We ran RPBE//rev-vdW-DF2 on SiFN(CH3)2* dissociation to N(CH3)2* + SiF* on Si-terminated WSi2(112) (tetragonal phase) (remark: not checked against measurements; the surface itself rearranges) and found that its ΔrE for separately adsorbed species is -0.22 eV.
We ran BEEF-vdW on rescaled rev-vdW-DF2 geometries on Si in place of one Al atom 4.4 Å below the Al/Ir-terminated IrAl(110) surface (remark: the same calculation in rev-vdW-DF2 missed its lab check on pure metals) and found that its E_sub (Si replacing Al, solid Si and Al as references) is 0.99 eV.
We ran r2SCAN on HSE06 geometries on the point defect Sb_N in wurtzite gallium nitride (charge +1, spin 1/2, about C1 symmetry, nucleus: Ga with 3 N at 1.92 to 1.94 Å and 1 Sb at 2.41 Å, 2.41 Å from the atom with the most spin) and found that its ⁶⁹Ga quadrupolar coupling constant CQ is 17.3 MHz and its Voronoi spin population of the atom is 0.016 electrons.
We ran HSE06 on r2SCAN+rVV10 geometries on t-phase ZrO2 (space group P42/nmc) with 12.5 cation% In and 12.5 cation% Nb (fully relaxed, single Zr24In4Nb4O64 SQS) (remark: not checked against measurements) and found that its theoretical bandgap (counting any defect levels) is 4.8 eV.
We ran PBEsol ΔSCF on HSE06 geometries on a Ga atom (bonded to 5 O at 1.87 to 2.04 Å; 1.2 Å into the β-Ga2O3 from the interface) in a stack of amorphous-SiO2/β-Ga2O3(001) stack (remark: atoms' shifts narrowly missed their lab check; one small model of the interface) and found that its Ga 2p binding energy shift with respect to the average peak position within the β-Ga2O3 is 0.47 eV, its initial-state part of the Ga 2p shift (relative to the mean line inside the β-Ga2O3) is 0.28 eV and its final-state (screening) part of the Ga 2p shift (relative to the mean line inside the β-Ga2O3) is 0.19 eV.
We ran r2SCAN-D4//ωB97X-D3(BJ) on RhF6 + SiH3 → RhF5 + SiH3F (abstraction, gas phase) (remark: the same calculation in ωB97M-V missed its lab check on transition metals' reaction enthalpies) and found that its H(products) − H(reactants) at 298 K is -344.5 kJ mol⁻¹.
When surface decomposition of CH3Cl* to CH3* + Cl* on the Si termination of NbSi2(10-12) is calculated with RPBE//rev-vdW-DF2 (remark: not checked against measurements), the ΔrE for separately adsorbed species is -1.76 eV.
When the reaction Hf(NEtMe)4 → Hf(NEtMe)3* + NEtMe* (Hf(NEtMe)4 = tetrakis(ethylmethylamido)hafnium) at a full inhibitor layer of butylphosphonic acid (bound by BuPO3H2 → PC4H10O3* + ½ H2; 5.4 per nm²), less one molecule per cell, on Cu(111) (clean surface) (1.48 nm² supercell, gas pressure 10 Pa) is calculated with transition-state theory on rev-vdW-DF2//r2SCAN+rVV10 (remark: not checked against measurements; a surface atom is drawn up, over an unknown barrier; from a constrained structure, not a true saddle; the inhibitors move aside, over an unknown barrier; the reference layer relaxed to a lower form; with estimated vibrations), the log10 of the first-order rate constant for reaction of the adsorbed species, in s⁻¹, at 250 °C is -24.0.